DFT results

Within r2SCAN with spin-orbit coupling, Ba24YTh6PaS56 (Amm2) is found to have a r2SCAN Rashba fraction of the CBM spin texture of 0.00 % and a valley splitting energy at the top of the valence band with the r2SCAN meta-GGA of 0.000 meV.
Within r2SCAN with spin-orbit coupling, Cu16CdZn7Si7PoTe32 (P-42m) is found to have a r2SCAN Rashba fraction of the CBM spin texture of 0.00 %, a single-axis share of the spin texture at the conduction band minimum in r²SCAN of 50 %, an overall weight of one spin axis in the CB-edge spin texture with the r2SCAN meta-GGA of 50 % and a valley splitting energy at the top of the valence band with the r2SCAN meta-GGA of 0.000 meV.
Within r2SCAN with spin-orbit coupling, Rb3Mg2ZnAs3 (Pmmn, orthorhombic) is found to have a r2SCAN Rashba fraction of the CBM spin texture of 0.00 % and a valley splitting energy at the top of the valence band with the r2SCAN meta-GGA of 0.000 meV.